First-principles data

compound  space group  case  theory  remark  result
alpha-alumina  -  substitutional Re on the Al site, charge +1, spin 3/2, about C3 symmetry, nucleus: Al with 6 O at 1.84 to 1.99 Å, 3.56 Å from the atom with the most spin, mean of 3 alike  PBEsol on HSE06 geometries  -  quadrupole coupling eQVzz/h of ²⁷Al 2.66 MHz; net spin on the atom (in its Voronoi cell) 0.006 electrons
cation-deficient wurtzite ZnO with 2.08% of cation sites vacant to compensate Al on 4.17% of cation sites  -  unstressed, disorder represented by a single Zn₄₅Al₂O₄₈ quasirandom cell  PBEsol  not checked against measurements; the gap is narrow, which makes responses unsure  static permittivity perpendicular to c (at fixed strain) 9.84; static permittivity along c (at fixed strain) 10.60
Ni solute at the Rh(111)∥BLG coincidence-lattice interface  -  one solute per 0.81 nm² of interface, 13:16 surface-cell match, rotation angle 13.9°, graphene under -1.6% and -1.6% in-plane strain  RPBE+D4  the same calculation in r2SCAN missed its lab check; an idealized interface, with no sites tried inside the graphene; its dispersion energy is unsure; its electronic state is unsure  Rice-Wang change in the work of separation per solute atom (negative if embrittling) (solute on the graphene fracture surface) 3.90 eV
amorphous indium gallium zinc oxide with an atomic ratio of In:Ga:Zn = 1:2:1  -  O atom (bonded to 2 Ga and 1 Zn; 3.23 Å from the defect) at interstitial H (charge -1; as a hydroxyl; nearest metals Zn at 2.5 Å, Ga at 2.5 Å, Ga at 2.6 Å, Zn at 2.9 Å and Ga at 3.1 Å)  HSE06 on r2SCAN geometries  such values missed their lab check; a learned potential made the glass; it may ionize in a larger cell; metals trap two of the electrons, and in HSE06 such forms are almost never as stable as charge +1; includes a lasting rearrangement of the glass  quadrupole coupling C_Q of ¹⁷O 5.25 MHz
HI adsorbed on Rh(111) with an F precoverage of 11.9 nm⁻²  -  surface cell area 1.01 nm²  rev-vdW-DF2  an adsorbed state may be short-lived  net Bader charge on the adsorbate 0.51 e; work function change on adsorption -1.22 eV; highest harmonic wavenumber of the adsorbate 2098 cm-1
reaction SiH4* + Cl* → SiH3* + HCl* on Ru/Si-terminated CsCl-type RuSi(110) precovered with 7.2 Cl per nm²  -  surface cell area 0.97 nm²  RPBE//rev-vdW-DF2  not checked against measurements; the surface itself rearranges; the layer rearranges into a higher form than its reference, and a lower one may exist; an adsorbed state may be short-lived  reaction energy (each species adsorbed separately) -0.21 eV
monoclinic gallium oxide  -  Mg–Al defect pair (Mg_Ga–Al_Ga), charge +1, spin 1, on the Ga site with 6 O at a mean 2.00 Å and the Ga site with 6 O at a mean 2.00 Å, about C1 symmetry, nucleus: Ga with 4 O at 1.81 to 1.92 Å, 1.92 Å from the atom with the most spin  HSE06  the isotropic part lacks core polarization  isotropic ⁶⁹Ga hyperfine coupling a -38.8 MHz; axial ⁶⁹Ga hyperfine coupling b (A∥ = a + 2b) 1.07 MHz
gaseous GeMe3(Me-amd)  -  name: (N,N'-dimethylacetamidinato)trimethylgermane  binary-encounter-Bethe (BEB) theory on G0W0 levels//ωB97X-D3(BJ)  not checked against measurements  electron energy at the peak of the ionization cross section 71 eV
tantalum nitride  P6̄m2  cleavage through a sheet of interstitial B in the (10-10) plane, WC-type lattice, B density 2.95 nm⁻² or 1 in 4 primitive plane cells, charge-neutral cell, cut between atomic layers 1.70 Å apart, exposing N on one side and Ta on the other  r²SCAN  not checked against measurements; r2SCAN probably overstates the clean faces' magnetism  change in the rigid work of separation per B atom (from the pure crystal's) -2.26 eV; peak traction (in rigid separation) 59.1 GPa; relative change in the peak traction (from the pure crystal's) -6.1 %
bare Ni(111) substrate  -  ordered monolayer of the thiol C12H26S (R-SH → RS* + ½ H2, R = dodecyl), molecules packed at 5.5 per nm², 2 to a cell  rev-vdW-DF2  not checked against measurements; not fully relaxed  reaction energy per molecule (from the uncoated surface and the gas, negative if favourable) -2.62 eV; reaction energy per area (from the uncoated surface and the gas, negative if favourable) -14.4 eV/nm²
monoclinic hafnium oxide  -  Ag in an interstitial position, charge +2, spin 1/2, about Ci symmetry, nucleus: Hf with 7 O at 2.03 to 2.25 Å and 1 Ag at 2.59 Å, 2.59 Å from the atom with the most spin, mean of 2 alike  r2SCAN on HSE06 geometries  -  net spin on the atom (in its Voronoi cell) -0.007 electrons
otherwise hydrogen-covered germanium (001)-(2×1) surface  -  reaction GeH3SiH3(g) → GeH2SiH3* + H* (dissociative adsorption) at the two atoms of one dimer (bare Ge and bare Ge), 2.56 nm² surface cell  transition-state theory on RPBE//r2SCAN+rVV10  r2SCAN+rVV10 missed its lab check on barriers  log10 of the rate of crossing the barrier in s⁻¹ (from the gas at 1 Torr, per free site, 300 °C) -4.5; log10 of the rate of crossing the barrier in s⁻¹ (from the gas at 1 Torr, per free site, 400 °C) -3.6; log10 of the rate of crossing the barrier in s⁻¹ (from the gas at 1 Torr, per free site, 500 °C) -2.9